{"formula": "rhombohedral Al7P5As2", "sg": "R3m", "case": "tellurium-on-arsenic substitution (site 1 of 2), 1 out of 8", "xc": "optB88-vdW", "remark": "doubtful: it includes the strain energy of another functional's geometry", "substitution energy E_sub [eV]": 1.34}
{"formula": "tetragonal Mg4Pd5Cu", "sg": "P4/mmm", "case": "platinum-on-palladium substitution (next to 4 Cu, 4 Mg and 6 Pd), 1 out of 20", "xc": "r2SCAN+D3(BJ)-ATM", "substitution energy E_sub [eV]": -0.23}
{"formula": "rhombohedral CsClF2", "sg": "R-3m", "case": "iodine-on-chlorine substitution, 1 out of 8", "xc": "vdW-DF", "remark": "doubtful: it includes the strain energy of another functional's geometry", "substitution energy E_sub [eV]": -0.90}
{"formula": "rhombohedral LiLa2FeO6", "sg": "R-3", "case": "phosphorus-on-lithium substitution, 1 out of 4", "xc": "r2SCAN+rVV10", "remark": "not the ground state; doubtful: the run may have ended in a false, metastable or unconverged electronic or spin state", "substitution energy E_sub [eV]": -2.41}
{"formula": "CdSnO3", "sg": "Pnma", "case": "Bi substituting for Sn, 1 in 8", "xc": "SevenNet-l3i5 (machine-learned potential)", "substitution energy E_sub [eV]": 2.30}
{"formula": "D022 TaPd3", "case": "silver-on-palladium substitution (site 2 of 2), 1 out of 27", "xc": "DFT (PBEsol)", "substitution energy E_sub [eV]": 1.12}
{"formula": "cubic W", "sg": "Pm-3n", "case": "substitutional zirconium (12-fold site), 1 out of 32", "xc": "DFT (PBEsol)", "substitution energy E_sub [eV]": 1.15}
{"formula": "kesterite Cu2ZnSnSe4", "sg": "I-4", "case": "Ge substituting for Sn, 1 in 4", "xc": "r2SCAN meta-GGA", "substitution energy E_sub [eV]": 0.34}
{"formula": "orthorhombic TaPd2", "sg": "Immm", "case": "bismuth-on-tantalum substitution, 1 out of 9", "xc": "DFT-LDA", "remark": "doubtful: it includes the strain energy of another functional's geometry", "substitution energy E_sub [eV]": 1.96}
{"formula": "tetragonal TiNbMnRu", "sg": "P4mm", "case": "vanadium-on-manganese substitution, 1 out of 8", "xc": "PET-OMat-S (machine-learned potential)", "substitution energy E_sub [eV]": 0.50}
{"formula": "monoclinic Ge4SSe3", "sg": "P21", "case": "silver-on-germanium substitution (site 4 of 4), 1 out of 16", "xc": "DFT-LDA", "remark": "doubtful: it includes the strain energy of another functional's geometry", "substitution energy E_sub [eV]": 0.85}
{"formula": "hexagonal Au9Ga2Bi", "sg": "P6/mmm", "case": "silicon-on-gallium substitution, 1 out of 6", "xc": "r2SCAN+D3(BJ)-ATM", "substitution energy E_sub [eV]": 0.78}
{"formula": "beta′-MoO3", "case": "iridium-on-molybdenum substitution (site 1 of 2), 1 out of 8", "xc": "DFT-LDA", "remark": "doubtful: it includes the strain energy of another functional's geometry", "substitution energy E_sub [eV]": 6.70}
{"formula": "TaFeGe", "sg": "P63mc", "case": "Nb substituting for Ta, 1 in 12", "xc": "r2SCAN meta-GGA", "substitution energy E_sub [eV]": -0.22}
{"formula": "T′-phase La2CuO4", "case": "silicon-on-copper substitution, 1 out of 5", "xc": "HSE06 hybrid DFT", "substitution energy E_sub [eV]": -5.77}
{"formula": "HfS2", "sg": "I41/amd", "case": "P substituting for S, 1 in 16", "xc": "r2SCAN meta-GGA", "remark": "doubtful: it includes the strain energy of another functional's geometry", "substitution energy E_sub [eV]": 3.05}
{"formula": "orthorhombic MnS", "sg": "Cmc21", "case": "antimony-on-sulfur substitution, 1 out of 16", "xc": "DFT-LDA", "remark": "doubtful: it includes the strain energy of another functional's geometry", "substitution energy E_sub [eV]": 2.70}
{"formula": "B2 PdAl", "case": "cadmium-on-aluminum substitution, 1 out of 16", "xc": "HSE06 hybrid DFT", "remark": "doubtful: it includes the strain energy of another functional's geometry", "substitution energy E_sub [eV]": 0.94}
{"formula": "monoclinic HfTa3V4C8", "sg": "Pm", "case": "molybdenum-on-vanadium substitution (site 2 of 4), 1 out of 8", "xc": "HSE06 hybrid DFT", "remark": "doubtful: it includes the strain energy of another functional's geometry", "substitution energy E_sub [eV]": 1.20}
{"formula": "monoclinic Hf2STe3", "sg": "Pm", "case": "arsenic-on-tellurium substitution (site 2 of 3), 1 out of 12", "xc": "DFT-LDA", "remark": "doubtful: it includes the strain energy of another functional's geometry", "substitution energy E_sub [eV]": 0.77}
{"formula": "hexagonal SnGe5", "sg": "P63mc", "case": "phosphorus-on-germanium substitution (site 4 of 5), 1 out of 40", "xc": "r2SCAN+rVV10", "remark": "doubtful", "substitution energy E_sub [eV]": 0.51}
{"formula": "rhombohedral PtAu2Sn3", "sg": "R-3c", "case": "gallium-on-tin substitution, 1 out of 12", "xc": "r2SCAN meta-GGA", "substitution energy E_sub [eV]": -0.03}
{"formula": "tetragonal Na5CuO2Te", "sg": "P4/mmm", "case": "antimony-on-tellurium substitution, 1 out of 4", "xc": "MACE-MPA-0 (machine-learned potential)", "substitution energy E_sub [eV]": 1.82}
{"formula": "triclinic TlSbSe2", "sg": "P1", "case": "arsenic-on-selenium substitution (site 2 of 4), 1 out of 24", "xc": "r2SCAN meta-GGA", "substitution energy E_sub [eV]": 1.58}
{"formula": "Cs2PoI6", "sg": "Fm-3m", "case": "Bi substituting for Po, 1 in 4", "xc": "r2SCAN meta-GGA", "substitution energy E_sub [eV]": 0.09}
{"formula": "monoclinic MgY6Ru5", "sg": "C2/m", "case": "silver-on-ruthenium substitution (site 3 of 3), 1 out of 10", "xc": "DFT (PBEsol)", "substitution energy E_sub [eV]": -0.47}
{"formula": "double perovskite MgLa2PtO6", "case": "copper-on-magnesium substitution, 1 out of 4", "xc": "MACE-MPA-0+D3(BJ) (machine-learned potential)", "substitution energy E_sub [eV]": 4.83}
{"formula": "A15 V3Ir", "sg": "Pm-3n", "case": "zinc-on-iridium substitution, 1 out of 8", "xc": "r2SCAN+SOC", "remark": "doubtful: it includes the strain energy of another functional's geometry", "substitution energy E_sub [eV]": 2.30}
{"formula": "cubic V6WGe", "sg": "Pm-3", "case": "manganese-on-tungsten substitution, 1 out of 4", "xc": "r2SCAN+rVV10", "substitution energy E_sub [eV]": -0.28}
{"formula": "Ba2VN3", "sg": "Cmce", "case": "As substituting for N (site 2 of 3), 1 in 12", "xc": "r2SCAN meta-GGA", "substitution energy E_sub [eV]": 0.93}
{"formula": "monoclinic RbTl2InBr4", "sg": "P2/m", "case": "lead-on-thallium substitution (site 1 of 2), 1 out of 8", "xc": "r2SCAN+SOC", "remark": "doubtful: it includes the strain energy of another functional's geometry", "substitution energy E_sub [eV]": 1.40}
{"formula": "monoclinic In3Ga2N5", "sg": "Cm", "case": "sulfur-on-nitrogen substitution (site 2 of 5), 1 out of 15", "xc": "DFT (PBEsol)", "remark": "doubtful", "substitution energy E_sub [eV]": 0.39}